Simulation summary

| Crystal | Symmetry | Case | Functional | Remark | Average DOS within approximately ±0.4 eV of the Fermi level [states/eV per atom] |
|---|---|---|---|---|---|
| BaMg$_6$Zn$_4$ | P$\bar{6}$m2, #187 | - | PBEsol | doubtful | 0.399 |
| Ti$_2$Ni$_2$Sn | P4$_2$/mnm, #136 | - | PBEsol | - | 0.611 |
| La$_2$Pd$_5$P$_2$ | P4/mmm, #123 | neutral C interstitial defect ($\mathrm{C_{i}}$), calculated in a cell of 36 atoms | r2SCAN | - | 0.322 |
| TcSi | P2$_1$3, #198 | neutral Si vacancy defect (VSi), calculated in a cell of 32 atoms | HSE06 | - | 0.520 |
| VMo3Ge5Si3 | Pm | - | r2SCAN | - | 0.258 |
| Bi-I | - | As on a lattice site (AsBi), 1 in every 32 substituted | HISS | doubtful | 0.091 |
| TaIr$_2$RuSi$_2$ | I4mm, #107 | - | PBEsol | doubtful: the average over energy may be far from the value at the Fermi level itself, and can even change the other way | 0.297 |
| ZrTi$_4$Se$_{10}$ | P$\bar{3}$m1, #164 | - | rVV10 | - | 0.404 |